First-principles data

* Hg₀.₅Zn₀.₅S₀.₀₆₂₅Se₀.₉₃₇₅/GaPSb (62.5% Sb) heterojunction, pseudomorphic on In₀.₈₇₅Al₀.₁₂₅P(110): HSE06+SOC (remark: this method failed a lab check: barrier for electrons) barrier height for electrons going from Hg₀.₅Zn₀.₅S₀.₀₆₂₅Se₀.₉₃₇₅ to GaP₀.₃₇₅Sb₀.₆₂₅ 0.980 eV
* CaHf₀.₅Ti₀.₅O₃/YAl₀.₅Lu₀.₅O₃ heterojunction, pseudomorphic on SrTiO₃(001): a dielectric-dependent hybrid+SOC (remark: this method failed a lab check: barrier for electrons) barrier height for electrons going from CaHf₀.₅Ti₀.₅O₃ to YAl₀.₅Lu₀.₅O₃ 2.674 eV
* CaSnO3/KNbO3 on KTaO3(001): a dielectric-dependent hybrid+SOC (remark: this method failed a lab check: barrier for electrons) barrier height for electrons going from CaSnO₃ to KNbO₃ -1.107 eV
* La₀.₅Bi₀.₅Al₀.₅Sc₀.₅O₃/SrTiO₃ heterojunction, pseudomorphic on La₀.₅Bi₀.₅Al₀.₅Sc₀.₅O₃(001): a dielectric-dependent hybrid+SOC (remark: this method failed a lab check: barrier for electrons) barrier height for electrons going from La₀.₅Bi₀.₅Al₀.₅Sc₀.₅O₃ to SrTiO₃ -0.737 eV
* β-AlIn0.25Ga0.75O3/β-In0.25Ga1.75O3 on β-Ga2O3(−201): a dielectric-dependent hybrid+SOC barrier height for electrons going from β-AlIn₀.₂₅Ga₀.₇₅O₃ to β-In₀.₂₅Ga₁.₇₅O₃ -0.661 eV, calculated E_g(β-AlIn₀.₂₅Ga₀.₇₅O₃) 5.746 eV, calculated E_g(β-In₀.₂₅Ga₁.₇₅O₃) 4.871 eV
* β-(Al₀.₁₂₅Ga₀.₈₇₅)₂O₃/β-Al₀.₅In₀.₅GaO₃ heterojunction, pseudomorphic on β-Ga₂O₃(001): a dielectric-dependent hybrid+SOC barrier height for electrons going from β-(Al0.125Ga0.875)2O3 to β-Al0.5In0.5GaO3 -0.221 eV, calculated E_g(β-(Al0.125Ga0.875)2O3) 5.231 eV, calculated E_g(β-Al₀.₅In₀.₅GaO₃) 4.815 eV
* InGaP (93.75% In)/InGaAs (56.25% In) heterojunction, pseudomorphic on InP(110): HSE06+SOC barrier height for electrons going from In₀.₉₃₇₅Ga₀.₀₆₂₅P to In₀.₅₆₂₅Ga₀.₄₃₇₅As -0.301 eV, barrier height for holes going from In₀.₉₃₇₅Ga₀.₀₆₂₅P to In₀.₅₆₂₅Ga₀.₄₃₇₅As -0.442 eV, calculated E_g(In₀.₉₃₇₅Ga₀.₀₆₂₅P) 1.351 eV, calculated E_g(In₀.₅₆₂₅Ga₀.₄₃₇₅As) 0.608 eV
* In₀.₉₃₇₅Ga₀.₀₆₂₅As₀.₃₇₅P₀.₆₂₅/InAlAs (25% In) heterojunction, pseudomorphic on InP(001): HSE06+SOC barrier height for electrons going from In₀.₉₃₇₅Ga₀.₀₆₂₅As₀.₃₇₅P₀.₆₂₅ to In₀.₂₅Al₀.₇₅As 0.683 eV, barrier height for holes going from In₀.₉₃₇₅Ga₀.₀₆₂₅As₀.₃₇₅P₀.₆₂₅ to In₀.₂₅Al₀.₇₅As 0.099 eV, calculated E_g(In₀.₉₃₇₅Ga₀.₀₆₂₅As₀.₃₇₅P₀.₆₂₅) 0.971 eV, calculated E_g(In₀.₂₅Al₀.₇₅As) 1.753 eV
* AlGaN (25% Al)/InAlN (12.5% In) heterojunction, pseudomorphic on ZnO(0001): HSE06+SOC barrier height for electrons going from Al₀.₂₅Ga₀.₇₅N to In₀.₁₂₅Al₀.₈₇₅N 0.397 eV, calculated E_g(Al₀.₂₅Ga₀.₇₅N) 3.445 eV, calculated E_g(In₀.₁₂₅Al₀.₈₇₅N) 4.152 eV
* In0.5Al0.375Ga0.125P/Al0.5Ga0.5As on GaAs(001): HSE06+SOC barrier height for electrons going from In₀.₅Al₀.₃₇₅Ga₀.₁₂₅P to Al₀.₅Ga₀.₅As 0.157 eV, barrier height for holes going from In₀.₅Al₀.₃₇₅Ga₀.₁₂₅P to Al₀.₅Ga₀.₅As -0.401 eV, calculated E_g(In₀.₅Al₀.₃₇₅Ga₀.₁₂₅P) 2.200 eV, calculated E_g(Al₀.₅Ga₀.₅As) 1.956 eV
* Cd0.75Mg0.25S/CdS on InP(001): HSE06+SOC barrier height for electrons going from Cd₀.₇₅Mg₀.₂₅S to CdS -0.303 eV, barrier height for holes going from Cd₀.₇₅Mg₀.₂₅S to CdS -0.141 eV, calculated E_g(Cd₀.₇₅Mg₀.₂₅S) 2.536 eV, calculated E_g(CdS) 2.092 eV
* Cd₀.₃₇₅Mg₀.₆₂₅S₀.₉₃₇₅Te₀.₀₆₂₅/Zn₀.₅Mg₀.₅S₀.₅Se₀.₅ heterojunction, pseudomorphic on GaAs(001): HSE06+SOC barrier height for electrons going from Cd₀.₃₇₅Mg₀.₆₂₅S₀.₉₃₇₅Te₀.₀₆₂₅ to Zn₀.₅Mg₀.₅S₀.₅Se₀.₅ 0.368 eV, barrier height for holes going from Cd₀.₃₇₅Mg₀.₆₂₅S₀.₉₃₇₅Te₀.₀₆₂₅ to Zn₀.₅Mg₀.₅S₀.₅Se₀.₅ 0.104 eV, calculated E_g(Cd₀.₃₇₅Mg₀.₆₂₅S₀.₉₃₇₅Te₀.₀₆₂₅) 2.769 eV, calculated E_g(Zn₀.₅Mg₀.₅S₀.₅Se₀.₅) 3.241 eV
* AlGaP (31.25% Al)/InGaP (31.25% In) heterojunction, pseudomorphic on AlP₀.₉₃₇₅Sb₀.₀₆₂₅(001): HSE06+SOC barrier height for electrons going from Al₀.₃₁₂₅Ga₀.₆₈₇₅P to In₀.₃₁₂₅Ga₀.₆₈₇₅P 0.236 eV, barrier height for holes going from Al₀.₃₁₂₅Ga₀.₆₈₇₅P to In₀.₃₁₂₅Ga₀.₆₈₇₅P -0.221 eV, calculated E_g(Al₀.₃₁₂₅Ga₀.₆₈₇₅P) 2.100 eV, calculated E_g(In₀.₃₁₂₅Ga₀.₆₈₇₅P) 2.115 eV
* AlGaP (87.5% Al)/AlGaP (18.75% Al) heterojunction, pseudomorphic on GaP(001): HSE06+SOC barrier height for electrons going from Al₀.₈₇₅Ga₀.₁₂₅P to Al₀.₁₈₇₅Ga₀.₈₁₂₅P 0.438 eV, barrier height for holes going from Al₀.₈₇₅Ga₀.₁₂₅P to Al₀.₁₈₇₅Ga₀.₈₁₂₅P -0.408 eV, calculated E_g(Al₀.₈₇₅Ga₀.₁₂₅P) 2.203 eV, calculated E_g(Al₀.₁₈₇₅Ga₀.₈₁₂₅P) 2.233 eV
* Si/Ge heterojunction, pseudomorphic on Si(110): HSE06+SOC barrier height for electrons going from Si to Ge 0.144 eV, barrier height for holes going from Si to Ge -1.094 eV, calculated E_g(Si) 1.123 eV, calculated E_g(Ge) 0.173 eV [measured: the interface of Ge with Si: valence band offset 0.17 eV (in size, Ge grown on crystalline Si, Ge likely amorphous, synchrotron photoemission); the interface of Si with Ge: conduction band offset 0.12 eV (Si's edge is the higher, 298 K, n-n heterojunction, Ge grown on cleaved Si, capacitance-voltage)]
* SiGe (59.375% Ge)/Si heterojunction, pseudomorphic on Si₀.₄₀₆₂₅Ge₀.₅₉₃₇₅(001): HSE06+SOC barrier height for electrons going from Si₀.₄₀₆₂₅Ge₀.₅₉₃₇₅ to Si -0.529 eV, barrier height for holes going from Si₀.₄₀₆₂₅Ge₀.₅₉₃₇₅ to Si 0.314 eV, calculated E_g(Si₀.₄₀₆₂₅Ge₀.₅₉₃₇₅) 0.948 eV, calculated E_g(Si) 0.732 eV